Simulation summary

Formula & Space group & Theory & Result \\
\hline
tantalum cobalt aluminum antimonide Ta2Co2AlSb & No. 122 & DFT (r2SCAN) & square root of the per-axis mean-square displacement (MSD) of Ta at 0 K 0.027 angstrom; square root of the per-axis mean-square displacement (MSD) of Co at 0 K 0.035 angstrom; square root of the per-axis mean-square displacement (MSD) of Al at 0 K 0.046 angstrom; square root of the per-axis mean-square displacement (MSD) of Sb at 0 K 0.030 angstrom \\
zirconium manganese silicide ZrMnSi & No. 62 & DFT (r2SCAN) & square root of the per-axis mean-square displacement (MSD) of Zr at 0 K 0.034 angstrom; square root of the per-axis mean-square displacement (MSD) of Mn at 0 K 0.040 angstrom; square root of the per-axis mean-square displacement (MSD) of Si at 0 K 0.046 angstrom \\
Na4Sn2Si3O12 & R-3c & DFT (r2SCAN) & square root of the per-axis mean-square displacement (MSD) of Na at 0 K 0.073 angstrom; square root of the per-axis mean-square displacement (MSD) of Sn at 0 K 0.030 angstrom; square root of the per-axis mean-square displacement (MSD) of Si at 0 K 0.040 angstrom; square root of the per-axis mean-square displacement (MSD) of O at 0 K 0.062 angstrom \\
BaNbO2N & No. 99 & DFT (r2SCAN) & square root of the per-axis mean-square displacement (MSD) of Ba at 0 K 0.036 angstrom; square root of the per-axis mean-square displacement (MSD) of Nb at 0 K 0.032 angstrom; square root of the per-axis mean-square displacement (MSD) of O at 0 K 0.059 angstrom; square root of the per-axis mean-square displacement (MSD) of N at 0 K 0.058 angstrom \\
rhodium oxide RhO2 & No. 136 & DFT (r2SCAN) & square root of the per-axis mean-square displacement (MSD) of Rh at 0 K 0.027 angstrom; square root of the per-axis mean-square displacement (MSD) of O at 0 K 0.050 angstrom \\
calcium iron oxide CaFe3O5 & No. 63 & r2SCAN+U & square root of the per-axis mean-square displacement (MSD) of Ca at 0 K 0.047 angstrom; square root of the per-axis mean-square displacement (MSD) of Fe at 0 K 0.040 angstrom; square root of the per-axis mean-square displacement (MSD) of O at 0 K 0.055 angstrom \\
LaZnSn intermetallic & No. 194 & DFT (r2SCAN) & square root of the per-axis mean-square displacement (MSD) of La at 0 K 0.036 angstrom; square root of the per-axis mean-square displacement (MSD) of Zn at 0 K 0.049 angstrom; square root of the per-axis mean-square displacement (MSD) of Sn at 0 K 0.038 angstrom \\
lanthanum zinc arsenide LaZn3As3 & No. 62 & DFT (r2SCAN) & square root of the per-axis mean-square displacement (MSD) of La at 0 K 0.039 angstrom; square root of the per-axis mean-square displacement (MSD) of Zn at 0 K 0.049 angstrom; square root of the per-axis mean-square displacement (MSD) of As at 0 K 0.042 angstrom \\
gold iodide AuI & No. 138 & r2SCAN+rVV10 & square root of the per-axis mean-square displacement (MSD) of Au at 0 K 0.045 angstrom; square root of the per-axis mean-square displacement (MSD) of I at 0 K 0.048 angstrom \\
manganese oxide Mn3O4 & No. 57 & r2SCAN+U & square root of the per-axis mean-square displacement (MSD) of Mn at 0 K 0.041 angstrom; square root of the per-axis mean-square displacement (MSD) of O at 0 K 0.055 angstrom \\
ScTe & P63/mmc & DFT (r2SCAN) & square root of the per-axis mean-square displacement (MSD) of Sc at 0 K 0.052 angstrom; square root of the per-axis mean-square displacement (MSD) of Te at 0 K 0.038 angstrom \\
CuGa5Te8 & P-42m & r2SCAN+rVV10 & square root of the per-axis mean-square displacement (MSD) of Cu at 0 K 0.053 angstrom; square root of the per-axis mean-square displacement (MSD) of Ga at 0 K 0.046 angstrom; square root of the per-axis mean-square displacement (MSD) of Te at 0 K 0.040 angstrom \\
Ca2AlTiSi2O9F & No. 1 & DFT (r2SCAN) & square root of the per-axis mean-square displacement (MSD) of Ca at 0 K 0.052 angstrom; square root of the per-axis mean-square displacement (MSD) of Al at 0 K 0.043 angstrom; square root of the per-axis mean-square displacement (MSD) of Ti at 0 K 0.037 angstrom; square root of the per-axis mean-square displacement (MSD) of Si at 0 K 0.039 angstrom; square root of the per-axis mean-square displacement (MSD) of O at 0 K 0.054 angstrom; square root of the per-axis mean-square displacement (MSD) of F at 0 K 0.055 angstrom \\
lanthanum magnesium tantalum nitride LaMg2TaN4 & No. 31 & DFT (r2SCAN) & square root of the per-axis mean-square displacement (MSD) of La at 0 K 0.035 angstrom; square root of the per-axis mean-square displacement (MSD) of Mg at 0 K 0.051 angstrom; square root of the per-axis mean-square displacement (MSD) of Ta at 0 K 0.028 angstrom; square root of the per-axis mean-square displacement (MSD) of N at 0 K 0.056 angstrom \\
copper magnesium indium sulfide CuMg2InS4 & No. 121 & DFT (r2SCAN) & square root of the per-axis mean-square displacement (MSD) of Cu at 0 K 0.056 angstrom; square root of the per-axis mean-square displacement (MSD) of Mg at 0 K 0.059 angstrom; square root of the per-axis mean-square displacement (MSD) of In at 0 K 0.041 angstrom; square root of the per-axis mean-square displacement (MSD) of S at 0 K 0.053 angstrom \\
AgCuZnSiTe4 & No. 82 & r2SCAN+rVV10 & square root of the per-axis mean-square displacement (MSD) of Ag at 0 K 0.050 angstrom; square root of the per-axis mean-square displacement (MSD) of Cu at 0 K 0.052 angstrom; square root of the per-axis mean-square displacement (MSD) of Zn at 0 K 0.052 angstrom; square root of the per-axis mean-square displacement (MSD) of Si at 0 K 0.051 angstrom; square root of the per-axis mean-square displacement (MSD) of Te at 0 K 0.040 angstrom \\
manganese tin oxide Mn2SnO4 & No. 74 & r2SCAN+U & square root of the per-axis mean-square displacement (MSD) of Mn at 0 K 0.044 angstrom; square root of the per-axis mean-square displacement (MSD) of Sn at 0 K 0.031 angstrom; square root of the per-axis mean-square displacement (MSD) of O at 0 K 0.054 angstrom \\
Ca3Mn(SO4)2(OH)6·3H2O & No. 194 & r2SCAN+U & square root of the per-axis mean-square displacement (MSD) of Ca at 0 K 0.050 angstrom; square root of the per-axis mean-square displacement (MSD) of Mn at 0 K 0.038 angstrom; square root of the per-axis mean-square displacement (MSD) of H at 0 K 0.141 angstrom; square root of the per-axis mean-square displacement (MSD) of S at 0 K 0.043 angstrom; square root of the per-axis mean-square displacement (MSD) of O at 0 K 0.066 angstrom \\
Na2CaP4O12 & No. 125 & DFT (r2SCAN) & square root of the per-axis mean-square displacement (MSD) of Na at 0 K 0.070 angstrom; square root of the per-axis mean-square displacement (MSD) of Ca at 0 K 0.049 angstrom; square root of the per-axis mean-square displacement (MSD) of P at 0 K 0.041 angstrom; square root of the per-axis mean-square displacement (MSD) of O at 0 K 0.058 angstrom \\
vlodavetsite (Ca2Al(SO4)2ClF2·4H2O) & - & DFT (r2SCAN) & square root of the per-axis mean-square displacement (MSD) of Ca at 0 K 0.050 angstrom; square root of the per-axis mean-square displacement (MSD) of Al at 0 K 0.051 angstrom; square root of the per-axis mean-square displacement (MSD) of H at 0 K 0.140 angstrom; square root of the per-axis mean-square displacement (MSD) of S at 0 K 0.045 angstrom; square root of the per-axis mean-square displacement (MSD) of Cl at 0 K 0.068 angstrom; square root of the per-axis mean-square displacement (MSD) of O at 0 K 0.068 angstrom \\
ScRh3 & Pm-3m & DFT (r2SCAN) & square root of the per-axis mean-square displacement (MSD) of Sc at 0 K 0.045 angstrom; square root of the per-axis mean-square displacement (MSD) of Rh at 0 K 0.035 angstrom \\
BaSr3Sn2 intermetallic & No. 26 & DFT (r2SCAN) & square root of the per-axis mean-square displacement (MSD) of Ba at 0 K 0.045 angstrom; square root of the per-axis mean-square displacement (MSD) of Sr at 0 K 0.050 angstrom; square root of the per-axis mean-square displacement (MSD) of Sn at 0 K 0.044 angstrom \\
yttrium indium sulfide Y3InS6 & No. 58 & DFT (r2SCAN) & square root of the per-axis mean-square displacement (MSD) of Y at 0 K 0.040 angstrom; square root of the per-axis mean-square displacement (MSD) of In at 0 K 0.040 angstrom; square root of the per-axis mean-square displacement (MSD) of S at 0 K 0.050 angstrom \\
BiAsO3 & P21/c & r2SCAN+rVV10 & square root of the per-axis mean-square displacement (MSD) of Bi at 0 K 0.034 angstrom; square root of the per-axis mean-square displacement (MSD) of As at 0 K 0.039 angstrom; square root of the per-axis mean-square displacement (MSD) of O at 0 K 0.063 angstrom \\
C8H10N4NiO6S2 & P-1 & r2SCAN+rVV10 & square root of the per-axis mean-square displacement (MSD) of Ni at 0 K 0.048 angstrom; square root of the per-axis mean-square displacement (MSD) of C at 0 K 0.058 angstrom; square root of the per-axis mean-square displacement (MSD) of O at 0 K 0.069 angstrom; square root of the per-axis mean-square displacement (MSD) of N at 0 K 0.062 angstrom; square root of the per-axis mean-square displacement (MSD) of H at 0 K 0.131 angstrom; square root of the per-axis mean-square displacement (MSD) of S at 0 K 0.057 angstrom \\
samarium iron aluminum sulfide Sm3FeAlS7 & No. 173 & DFT (r2SCAN) & square root of the per-axis mean-square displacement (MSD) of Sm at 0 K 0.037 angstrom; square root of the per-axis mean-square displacement (MSD) of Fe at 0 K 0.051 angstrom; square root of the per-axis mean-square displacement (MSD) of Al at 0 K 0.050 angstrom; square root of the per-axis mean-square displacement (MSD) of S at 0 K 0.051 angstrom \\
Cs2NaErF6 & Fm-3m & DFT (r2SCAN) & square root of the per-axis mean-square displacement (MSD) of Cs at 0 K 0.045 angstrom; square root of the per-axis mean-square displacement (MSD) of Na at 0 K 0.065 angstrom; square root of the per-axis mean-square displacement (MSD) of Er at 0 K 0.034 angstrom; square root of the per-axis mean-square displacement (MSD) of F at 0 K 0.072 angstrom \\
yttrium magnesium zirconium oxide Y2MgZrO6 & No. 14 & DFT (r2SCAN) & square root of the per-axis mean-square displacement (MSD) of Y at 0 K 0.037 angstrom; square root of the per-axis mean-square displacement (MSD) of Mg at 0 K 0.049 angstrom; square root of the per-axis mean-square displacement (MSD) of Zr at 0 K 0.033 angstrom; square root of the per-axis mean-square displacement (MSD) of O at 0 K 0.056 angstrom \\
CaCuSF & No. 129 & DFT (r2SCAN) & square root of the per-axis mean-square displacement (MSD) of Ca at 0 K 0.049 angstrom; square root of the per-axis mean-square displacement (MSD) of Cu at 0 K 0.056 angstrom; square root of the per-axis mean-square displacement (MSD) of S at 0 K 0.051 angstrom; square root of the per-axis mean-square displacement (MSD) of F at 0 K 0.059 angstrom \\
rubidium lanthanum oxide RbLaO2 & No. 166 & DFT (r2SCAN) & square root of the per-axis mean-square displacement (MSD) of Rb at 0 K 0.051 angstrom; square root of the per-axis mean-square displacement (MSD) of La at 0 K 0.034 angstrom; square root of the per-axis mean-square displacement (MSD) of O at 0 K 0.064 angstrom \\
strontium titanium oxide SrTi2O5 & No. 63 & DFT (r2SCAN) & square root of the per-axis mean-square displacement (MSD) of Sr at 0 K 0.044 angstrom; square root of the per-axis mean-square displacement (MSD) of Ti at 0 K 0.042 angstrom; square root of the per-axis mean-square displacement (MSD) of O at 0 K 0.057 angstrom \\
In3GaO6 & R-3 & DFT (r2SCAN) & square root of the per-axis mean-square displacement (MSD) of In at 0 K 0.032 angstrom; square root of the per-axis mean-square displacement (MSD) of Ga at 0 K 0.036 angstrom; square root of the per-axis mean-square displacement (MSD) of O at 0 K 0.053 angstrom \\